Computed values

crystal; symmetry; system; functional; remark; result
Al2Cu; -; (100) film, about 13 Å thick, with Ir for the outermost Cu; GGA-PBE; -; calculated band gap 0.00 eV
IrPd2NiGe2; P-4m2; -; SevenNet-0 (machine-learned potential); -; lowest zone-center optical phonon frequency (negative if imaginary) 41.22 cm⁻¹
TaNbO5; Pmc21; neutral O interstitial, 28-atom cell, from the pure elements; revPBE; doubtful: it includes the strain energy of another functional's geometry; formation energy E_f 1.76 eV
CdHgSe₂; -; film with its surfaces parallel to the (112̄0) planes, thickness ~9 Å, Te replacing the outermost Se atoms; r2SCAN+D3(BJ); -; calculated band gap 1.46 eV
Zn5S4Se; R3m; -; SevenNet-l3i5+D3(BJ) (machine-learned potential); -; "C44 23.58 GPa; ν_VRH 0.335"
trigonal Al₆PAs₄Sb; No. 156; -; WC; -; "calculated largest eigenvalue gap in the neighborhood of the Fermi level 0.438 eV; calculated energy of the lowest unoccupied state relative to the highest occupied state 0.438 eV"
rhombohedral NiTiSi₄; No. 166; -; WC; -; near-Fermi-level density of states (DOS, window half-width ≈ 0.4 eV) 0.345 states/eV per atom
GeCrTe3; R-3; sheet, 1 layer; LDA+U; -; net spin moment 0.60 μB per atom